At the ωB97M-V/C-PCM//B3LYP-D4 level, the aqueous oxidation of the Ga-As bond of Ga(OH)2(H2O)-AsH2 (a cluster model of GaAs) by Br2 (3 further explicit waters, etchant at 1 mol/L, multistep oxidation) (remark: this method missed its lab check; rough, as its top isn't a saddle; the metal has fewer neighbors than in many solids, so may react far more easily than its film; the metal may hold too few waters; ωB97M-V's barriers on metals are below measured ones) shows a Gibbs free energy barrier at 25 °C (largest rise from the reactants or any preceding minimum) of 6.4 kJ/mol and a log10 of the Eyring rate constant per bond (s⁻¹) at 25 °C and 1 M etchant of 11.7.
According to ωB97M-V//r²SCAN+rVV10, tetraisopropoxohafnium adsorbed on methylated amorphous SiO2 (a model of SiOCH), with 2.8 Si-CH3 and 1.4 OH per nm² (1.45 nm² cell) (remark: not checked against measurements; one patch of a glass that a learned potential made; the slab may have a lower form) has an adsorption energy for molecular (undissociated) adsorption, negative if favourable of -1.57 eV.
At the DFT (PBEsol) level, chlorine at the coincidence-lattice interface of copper (111) with the titanium-terminated (111) face of TiN (one solute atom per 0.66 nm², matched at 4:3 surface cells, rotated by 30°, TiN strained by -2.4% and -2.4%) (remark: the same calculation in r2SCAN missed its lab check; an idealized interface, with no sites tried inside the TiN; the conductor would break within itself first) shows a Rice-Wang change in work of separation per solute atom, solute on the Cu fracture surface (negative if embrittling) of -2.50 eV.
At the PBEsol ΔSCF on r²SCAN+rVV10 geometries level, a C atom (bonded to O and S, and to 2 Ni of the surface) of intact adsorbed COS on pristine NiAl (110) facet (coverage 1.08 per nm²) (remark: not checked against measurements; at best metastable, as a reacted form is lower) shows a binding-energy shift ΔE_b of the C 1s photoemission peak after adding the work function of the surface without adsorbates, taking C attached to O and S in gas-phase COS as zero of -4.77 eV.